According to ωB97M-V//ωB97X-D3(BJ), the gas-phase dissociative electron attachment e⁻ + MoCp2(OMe)2 → MoCp2(OMe) + OCH3⁻ (remark: not checked against measurements) has a reaction threshold energy from thermochemistry at 0 K of 0.80 eV.
At the HSE06 on r²SCAN geometries level, a Ga atom (bonded to 4 O; 3.48 Å from the defect) at interstitial H (charge +1; as a hydroxyl; nearest metals Zn at 2.3 Å, Zn at 2.4 Å, Zn at 2.5 Å, Zn at 2.8 Å and Zn at 3.2 Å) in non-crystalline Ga-Zn oxide of metal composition Ga:Zn = 1:1 (remark: such values missed their lab check; a learned potential made the glass) shows a ⁷¹Ga quadrupole coupling constant (C_Q) of -7.5 MHz.
According to B2GP-PLYP-D3(BJ)//ωB97X-D3(BJ), the gas-phase dissociative ionization e⁻ + SiMe(OEt) → Si(OEt)⁺ + CH3 + 2 e⁻ (remark: not checked against measurements) has a reaction threshold energy from thermochemistry at 0 K of 9.08 eV.
According to HSE06 on r²SCAN geometries, an In atom (bonded to 6 O; to 5 O without the defect; 3.59 Å from the defect) at an O vacancy (charge 0; the missing O was bonded to 4 In; nearest metals In at 1.6 Å, In at 1.8 Å, In at 2.2 Å, In at 2.5 Å and In at 3.6 Å) in amorphous In2O3 (remark: such values missed their lab check, which had only other elements; a learned potential made the glass) has a C_Q(¹¹⁵In) of 131 MHz.